{"compound": "ZrSHCl", "space_group": "R3m, rhombohedral", "method": "rVV10", "remark": "without LO-TO splitting", "highest Γ-point phonon frequency [cm⁻¹]": 1296}
{"compound": "Zr2TaCN", "space_group": "C2, monoclinic", "method": "DFT-PBEsol", "remark": "without LO-TO splitting", "highest Γ-point phonon frequency [cm⁻¹]": 639}
{"compound": "magnesium telluride MgTe", "space_group": "R-3m, rhombohedral", "system": "+1% strain applied along the [11-20] axis", "method": "rVV10", "remark": "without LO-TO splitting", "highest Γ-point phonon frequency [cm⁻¹]": 244}
{"compound": "iron silicide FeSi2", "space_group": "P4/mmm, tetragonal", "system": "+1% strain applied along the [001] axis", "method": "DFT-HSE06", "remark": "without LO-TO splitting", "highest Γ-point phonon frequency [cm⁻¹]": 562}
{"compound": "lanthanum platinum oxide LaPtO4", "space_group": "P-1, triclinic", "method": "DFT-HSE06", "remark": "doubtful: the run may have ended in a false, metastable or unconverged electronic or spin state; without LO-TO splitting", "highest Γ-point phonon frequency [cm⁻¹]": 1048}
{"compound": "ScAgCuMg intermetallic", "space_group": "F-43m, cubic", "method": "SevenNet-l3i5 (machine-learned potential)", "remark": "without LO-TO splitting", "highest Γ-point phonon frequency [cm⁻¹]": 203}
{"compound": "cubic TiS2", "method": "GFN1-xTB (tight binding)", "remark": "without LO-TO splitting", "highest Γ-point phonon frequency [cm⁻¹]": 334}
{"compound": "tin silicide SnSi3", "space_group": "P3m1, trigonal", "system": "in the unit cell of GeSi3", "method": "DFT-r2SCAN", "remark": "without LO-TO splitting", "highest Γ-point phonon frequency [cm⁻¹]": 551}
{"compound": "L12 MnPt3", "method": "DFT (LDA)", "remark": "without LO-TO splitting", "highest Γ-point phonon frequency [cm⁻¹]": 212}
{"compound": "In2GaTeSe2", "space_group": "P3m1", "system": "-0.8% uniaxial strain along [11-20]", "method": "r²SCAN+D3(BJ)", "remark": "without LO-TO splitting", "highest Γ-point phonon frequency [cm⁻¹]": 260}
{"compound": "strontium indium bismuth oxide Sr2InBiO6", "space_group": "C2/m, monoclinic", "method": "MACE-MPA-0 (machine-learned potential)", "remark": "without LO-TO splitting", "highest Γ-point phonon frequency [cm⁻¹]": 621}
{"compound": "VAu4 intermetallic", "space_group": "I4/mmm, tetragonal", "method": "HSE03", "remark": "without LO-TO splitting", "highest Γ-point phonon frequency [cm⁻¹]": 245}
{"compound": "Mg4ZnO5", "space_group": "R-3m", "method": "PET-MAD-S 1.6 (machine-learned potential)", "remark": "without LO-TO splitting", "highest Γ-point phonon frequency [cm⁻¹]": 703}
{"compound": "Mg2HfPt3 intermetallic", "space_group": "P4/mmm, tetragonal", "method": "DFT-HSE06", "remark": "without LO-TO splitting", "highest Γ-point phonon frequency [cm⁻¹]": 360}
{"compound": "ScSeH", "space_group": "P-6m2, hexagonal", "method": "PET-OMat-S (machine-learned potential)", "remark": "without LO-TO splitting", "highest Γ-point phonon frequency [cm⁻¹]": 1017}
{"compound": "cesium rubidium magnesium arsenide CsRbMg2As2", "space_group": "P4mm, tetragonal", "method": "DFT-PBEsol", "remark": "without LO-TO splitting", "highest Γ-point phonon frequency [cm⁻¹]": 285}